Computed values

Calculations on Be2GeSiAs4 (space group P21, #4) with r²SCAN+rVV10 yield a cohesive energy of 3.88 eV/atom.
With r2SCAN meta-GGA, we obtain for Ca15Ge8SiO32 (space group P1, #1) a cohesive energy of 5.59 eV/atom.
With r2SCAN meta-GGA, we obtain for CuMgBeAlS4 (space group Pc, #7) a cohesive energy of 4.27 eV/atom.
Calculations on La4Bi2O (space group I4/mmm, #139) with r²SCAN+rVV10 yield a cohesive energy of 5.14 eV/atom.
With r2SCAN meta-GGA, we obtain for Sr2ZrTiN4 (space group P4/nmm, #129) a cohesive energy of 5.71 eV/atom.
Calculations on La5Ni3Ga2Si3BrF (space group R3m) with r²SCAN+rVV10 yield a cohesive energy of 5.12 eV/atom and a states at Fermi level of 0.597 per eV per atom.
With r²SCAN+rVV10, we obtain for KSc4Zr4Nb2C9F2 (space group R-3m) a cohesive energy of 6.97 eV/atom and a states at Fermi level of 0.348 per eV per atom.
Calculations on CuHgBeAlTe4 (space group P2221, #17) with r²SCAN+rVV10 yield a cohesive energy of 3.16 eV/atom.